- Cr2Nb2Ti3 in C2/m, no. 12: r²SCAN average distance from Ti to its 2 nearest neighbors 2.647 Å